Simulation summary

With DFT-r2SCAN, we obtain for CaCu₅Si₂ (Immm) a C11 of 152 GPa, a C12 of 60.4 GPa, a C13 of 74.0 GPa, a C22 of 215 GPa, a C23 of 54.6 GPa and a C33 of 181 GPa.

With r2SCAN+rVV10, we obtain for Li2In2Te3S (C2) an electron effective mass mn* (density of states) of 0.27 m₀, an effective density of states in the conduction band at room temperature of 3.4e+18 cm⁻³, an E_CB2 − E_CB1 of 0.75 eV, a valence-band hole effective mass of 0.56 m₀, a DOS effective mass m*_DOS (holes) of 1.1 m₀ and an effective density of states in the valence band at room temperature of 2.9e+19 cm⁻³.

Calculations on BaSc₄Zn₅ (P4/mmm) with DFT-r2SCAN yield a ħω_p of 3.63 eV, a Fermi velocity vF (rms) of 3.87 ×10⁵ m/s, a bulk resistivity × electron mean free path of 15.7 ×10⁻¹⁶ Ω m², a smallest intraband plasma frequency of 2.42 eV, a maximum plasma frequency of 4.10 eV and a ρλ along the most favorable axis of 12.2 ×10⁻¹⁶ Ω m².

Calculations on Sc₆PtAs₂S₃ (C2/m) with DFT-r2SCAN yield a shear modulus of 53.7 GPa, an E of 136 GPa, a ν of 0.26, a crystal density of 5.14 g/cm³, a B of 95.4 GPa and a universal anisotropy factor AU of 0.62.

Calculations on Ta₃NiAl₂N (Fd3̄m) with DFT-r2SCAN yield a σ_abs/V for a small spherical nanoparticle in water at λ = 400–700 nm of 14 μm²/μm³ and a σ_abs/V for a small spherical nanoparticle in water at λ = 700–1350 nm of 5.4 μm²/μm³.

With DFT-r2SCAN, we obtain for ZrV₂Ru₃ (P4/mmm) a formation energy from the elements of -0.40 eV atom⁻¹.

With DFT-r2SCAN, we obtain for CeMgGa (P6̄2m) a σ_abs/V for a small spherical nanoparticle in water at λ = 400–700 nm of 17 μm²/μm³ and a σ_abs/V for a small spherical nanoparticle in water at λ = 700–1350 nm of 3.4 μm²/μm³.

Calculations on Ba3Ta2Se8 (P2) with r2SCAN+SOC yield a spin splitting ΔEVB of 0.00 meV, a VB spin-splitting coefficient α of 0.08 eV Å, a CB spin splitting of 6 meV and a spin-splitting parameter α of the conduction band of 0.22 eV Å.